First-principles data

tetragonal Eu₃Rh₂B₂N₃ [I4/mmm] / r²SCAN / net magnetic moment: 1.93 μB per atom
monoclinic PtNb₈S₂₀ [C2/m] / r2SCAN+rVV10 / net magnetic moment: 0.00 μB per atom
tetragonal La₄AmN₅ [I4] / r²SCAN / net magnetic moment: 0.00 μB per atom
monoclinic Mn₂P₄O₁₃ [C2/c] / r2SCAN+U+rVV10 / net magnetic moment: 0.00 μB per atom
NaTlPuBr6 [P-31c] / r2SCAN+rVV10 / net magnetic moment: 0.44 μB per atom
triclinic CuIn₂SeS₃ [P1] / r²SCAN / net magnetic moment: 0.13 μB per atom
monoclinic Re₂O₃Cl₇ [P2₁/c] / r2SCAN+rVV10 / net magnetic moment: 0.00 μB per atom
tetragonal CeNi₂B₂C (cerium nickel borocarbide) [I4/mmm] / r²SCAN / net magnetic moment: 0.09 μB per atom
tetragonal TaMn₂Ga₅ [I4/mmm] / r²SCAN / net magnetic moment: 0.75 μB per atom
BaMgCo2F8 [P-1] / r2SCAN+U / net magnetic moment: 0.00 μB per atom
orthorhombic VRu₂Ir [Amm2] / r²SCAN / net magnetic moment: 0.07 μB per atom
tetragonal Cr₃Ni₁₂Ga [P4/mmm] / r²SCAN / net magnetic moment: 0.36 μB per atom